Calculated properties

Q: What does ωB97M-V//ωB97X-D3(BJ) give for the fragmentation of gas-phase SiF3(OH)⁺ to OH⁺ and neutral SiF3 (remark: not checked against measurements)?
A: The energy of dissociation at 0 K is 6.19 eV.